When an O atom (bonded to H and C, and to Co of the surface) of intact adsorbed iPrOH on bare Co(0001) surface (adsorbed at a surface density of 1.19 × 10¹⁴ per cm²) is calculated with RPBE ΔSCF on r2SCAN+rVV10 geometries (remark: not checked against measurements; the hole is probably overscreened in this small cell), the core-level O 1s binding-energy shift (relative to O bonded to H and C in gaseous iPrOH, after adding the adsorbate-free surface's work function) is -0.92 eV.
When CHC on Rh(111) with 6.0 preadsorbed CH3C per nm² (supercell area of 1.01 nm²) is calculated with RPBE//rev-vdW-DF2 (remark: the same calculation in rev-vdW-DF2 missed its lab check on clean surfaces), the formation energy w.r.t. CH4(g) + H2(g) is 3.80 eV and the change in adsorption energy relative to the clean surface (positive = weaker binding) is 0.60 eV.
When interstitial Ir in alpha-quartz SiO2 [P3221] (charge -1, atom: O with 2 Si at 1.77 Å and 1 Ir at 2.05 Å, 2.0 Å from the defect) is calculated with r²SCAN, the O Bader charge q (ground state) is -1.39 e and the Δq_Bader(O) relative to the pristine bulk is 0.23 e.
When an O atom (bonded to 1 In, 1 Ga and 2 Zn at 1.87 to 2.29 Å) in low-density a-InGaZnO4 (ρ = 5.24 g/cm³) (no defects, quench #1) is calculated with LAK on r2SCAN geometries (remark: such values missed their lab check; a learned potential made the glass), the ¹⁷O quadrupolar coupling constant C_Q is 1.97 MHz.
We ran HSE06-D3(BJ)//r2SCAN+rVV10 on a full inhibitor layer of butanal (bound by butanal + H* → C4H9O*) on H-terminated Si(100)-(2×1), one H per surface dimer atom (inhibitor coverage 6.8 nm⁻² (molecules), 1.18 nm² cell) (remark: r2SCAN+rVV10 missed its lab check on layers' densities and losses; this layer may not form) and found that its reaction energy per molecule, averaged over the layer is -1.87 eV and its reaction energy for refilling the vacancy left by the most weakly bound molecule is -1.69 eV.
When a surface O atom (bonded to 2 Zr, and to Si of the adsorbate; 0.3 Å below the adsorbate-free surface's top heavy atom) beside the adsorbed product of the step O-H* + SiH2(NEt2)2 → O-SiH2(NEt2)* + HNEt2 on OH-terminated m-ZrO2(-111) (4.5 bridging OH nm⁻²) (adsorbed at a surface density of 0.75 × 10¹⁴ per cm²) is calculated with r2SCAN ΔSCF on r2SCAN+rVV10 geometries (remark: its lab check passed, but had no case like this; the product may have lower forms), the oxygen 1s ionisation energy referred to the adsorbate-free surface's vacuum level after calibration against a single measured line is 535.62 eV, the EB(O 1s) − EB(substrate O 1s) is 0.96 eV, the O 1s initial-state shift vs. the substrate line is 0.30 eV and the final-state contribution to the O 1s core-level shift relative to the substrate peak is 0.66 eV.
When the vacancy–Al complex (Vac_Ga–Al_Ga) in GaN (charge -1, spin 1, about C1 symmetry, nucleus: Ga with 4 N at 1.92 to 1.95 Å, 1.93 Å from the atom with the most spin) is calculated with DD-PBE0 on HSE06 geometries (remark: the isotropic part lacks core polarization), the isotropic hyperfine parameter a(⁶⁹Ga) is -45.6 MHz and the b(⁶⁹Ga) (axial hf term, A∥ = a + 2b) is 1.47 MHz.
We ran vdW-DF2 on WOCl4 on an otherwise clean W(110) surface (coverage 0.88 per nm², reacted: split into WOCl (on W) and 3 × Cl (on W), 3 W-Cl bonds opened) (remark: the same calculation in r2SCAN+rVV10 missed its lab check; other products may be lower) and found that its ΔE_ads, reactive, from the gas phase (exothermic < 0) is -5.59 eV.
We ran scalar-relativistic ωB97M-V on a neutral He atom interacting with a neutral Sr atom in vacuum (lowest electronic state found, relative to the separated-atom limit) (remark: not checked against measurements) and found that its interatomic potential energy U(r) at r = 0.7 Å is 78.61 eV, its interatomic potential energy U(r) at r = 0.8 Å is 52.01 eV, its interatomic potential energy U(r) at r = 0.9 Å is 35.80 eV, its interatomic potential energy U(r) at r = 1 Å is 25.21 eV, its interatomic potential energy U(r) at r = 1.1 Å is 17.89 eV and its interatomic potential energy U(r) at r = 1.2 Å is 12.69 eV.
When the Al_Ru + H_i defect complex in hexagonal Ru [P6_3/mmc, No. 194] (96-atom host supercell) is calculated with r²SCAN, the distance between the aluminum and hydrogen atoms in the most energetically favorable arrangement found is 3.28 Å.
When SiO2/Si(001) interface with a nearby oxygen vacancy (0.0 Å into the Si from interface 1, total charge 0, reaction: Si-Si + HF → Si-F + H-Si) is calculated with r2SCAN+rVV10 (remark: one path at one site in one model; an end point may not be fully relaxed; the path dips below its start; the path dips below its end; the reactants have a lower arrangement; not checked against measurements), the energy change of the reaction (products minus reactants) is -0.18 eV.
We ran harmonic transition-state theory on r2SCAN+rVV10//rev-vdW-DF2 on the surface reaction Ta(NH2)Cl2(ads) + H(ads) → Ta(NH2)Cl(ads) + HCl(ads) on N-terminated ε-TaN(10-11) (remark: the same calculation in rev-vdW-DF2 missed its lab check on barriers; a much lower path may exist; the saddle is mainly another motion than the bond's breaking; a reactant or product has no intact minimum) and found that its log10(kf/s⁻¹) at 200 °C, per site at unit coverages is -21.4, its log10(kf/s⁻¹) at 300 °C, per site at unit coverages is -15.1 and its log10(kf/s⁻¹) at 400 °C, per site at unit coverages is -10.7.
We ran optB88-vdW//rev-vdW-DF2 on SiCl2I* → SiClI* + Cl* on the Si-terminated TaSi2(10-12) surface (remark: the same calculation in rev-vdW-DF2 missed its lab check) and found that its transition-state energy relative to the adsorbed reactant is 0.26 eV.
When a C atom (bonded to H and 2 C; one of 4 alike) of intact adsorbed benzotriazole on bare C54-TiSi2(001) (coverage 0.64 per nm²) is calculated with r2SCAN ΔSCF on r2SCAN+rVV10 geometries (remark: its lab check passed, but had no case like this; the thin slab distorts; the surface is metastable, as it has a lower form), the C 1s core-level binding energy (CLBE, Fermi-level reference, aligned to one measured peak) is 284.84 eV.
When an O atom (neighbours Ga at 1.82 Å (which has 4 O), Zn at 1.99 Å (5 O), In at 2.08 Å (6 O); 3.38 Å from the defect) at an O vacancy (charge 0; the missing O was bonded to 1 In and 2 Ga; nearest metals Ga at 1.5 Å, In at 1.7 Å, Ga at 2.9 Å, In at 3.0 Å and Zn at 3.2 Å) in amorphous oxide with a metal composition of In:Ga:Zn = 4:2:3 is calculated with r2SCAN with a full core hole (remark: such values missed their lab check; a learned potential made the glass), the O K-edge XAS onset shift vs. the same atom in the defect-free structure is -0.26 eV and the centre-of-gravity shift of the O K-edge absorption spectrum with respect to the same atom in the defect-free cell is 0.20 eV.
We ran scalar-relativistic Hartree-Fock on a neutral I atom interacting with a neutral W atom in vacuum (collision: head-on, energy: CM frame, electronic state: lowest found) (remark: not checked against measurements) and found that its apsis of the collision at 300 eV is 1.015 Å, its apsis of the collision at 1000 eV is 0.754 Å and its apsis of the collision at 3000 eV is 0.554 Å.